{"formula": "AlB2-type MgB2", "sg": "P6/mmm", "xc": "PBEsol", "N(E) within ~0.2 eV of EF [states/eV per atom]": 0.233, "mean Fermi velocity ⟨vF⟩ [10⁵ m/s]": 8.424}
{"formula": "monoclinic ordered Pd2In0.5Ga0.5Al2", "sg": "C2/m", "case": "at p = 6 GPa", "xc": "PBEsol", "N(E) within ~0.2 eV of EF [states/eV per atom]": 0.247}
{"formula": "MgLu3N", "sg": "Pm-3m", "xc": "PBEsol+SOC", "N(E) within ~0.2 eV of EF [states/eV per atom]": 1.054}
{"formula": "hexagonal SrPt3Ag2", "sg": "P6/mmm", "xc": "r2SCAN", "N(E) within ~0.2 eV of EF [states/eV per atom]": 0.307, "direction-averaged Drude plasma frequency [eV]": 4.412, "ωp (basal plane) [eV]": 4.548, "free-carrier plasma energy in the c direction [eV]": 4.125, "ρ0λ averaged over transport directions [10⁻¹⁶ Ω m²]": 18.29, "in-plane ρλ product [10⁻¹⁶ Ω m²]": 16.69}
{"formula": "cubic CaInLaGa", "sg": "F-43m", "xc": "OFR2", "N(E) within ~0.2 eV of EF [states/eV per atom]": 0.684, "mean Fermi velocity ⟨vF⟩ [10⁵ m/s]": 5.206}
{"formula": "SrCuGe", "sg": "P63/mmc", "case": "-0.8% biaxial strain in the (11-20) plane", "xc": "r2SCAN", "N(E) within ~0.2 eV of EF [states/eV per atom]": 0.747, "E(ε) − E(0) [meV atom⁻¹]": 1.002, "⟨σ∥⟩ (tension positive) [GPa]": -0.763}
{"formula": "PdSn", "sg": "P63/mmc", "xc": "SOGGA", "N(E) within ~0.2 eV of EF [states/eV per atom]": 0.441, "mean Fermi velocity ⟨vF⟩ [10⁵ m/s]": 8.837}
{"formula": "tetragonal PtCuAgZn", "sg": "P4mm", "xc": "r2SCAN", "N(E) within ~0.2 eV of EF [states/eV per atom]": 0.263, "mean Fermi velocity ⟨vF⟩ [10⁵ m/s]": 9.577, "direction-averaged Drude plasma frequency [eV]": 7.072, "ωp (basal plane) [eV]": 6.901, "free-carrier plasma energy in the c direction [eV]": 7.402, "ρ0λ averaged over transport directions [10⁻¹⁶ Ω m²]": 10.39}
{"formula": "tetragonal Au5AgGa", "sg": "P4/mmm", "xc": "TM", "remark": "doubtful", "N(E) within ~0.2 eV of EF [states/eV per atom]": 0.347}
{"formula": "hexagonal YLa", "sg": "P-6m2", "xc": "HSE06", "N(E) within ~0.2 eV of EF [states/eV per atom]": 1.570, "mean Fermi velocity ⟨vF⟩ [10⁵ m/s]": 2.495}
{"formula": "C15 TaV2", "case": "biaxial ε∥ = +1.6%, (111) plane", "xc": "HISS", "N(E) within ~0.2 eV of EF [states/eV per atom]": 0.884, "E(ε) − E(0) [meV atom⁻¹]": 0.651, "⟨σ∥⟩ (tension positive) [GPa]": 1.814}
{"formula": "trigonal BaMgAu2Zn2", "sg": "P-3m1", "xc": "r2SCAN", "N(E) within ~0.2 eV of EF [states/eV per atom]": 0.501, "direction-averaged Drude plasma frequency [eV]": 5.282, "ωp (basal plane) [eV]": 6.237, "ρ0λ averaged over transport directions [10⁻¹⁶ Ω m²]": 14.01, "in-plane ρλ product [10⁻¹⁶ Ω m²]": 10.51}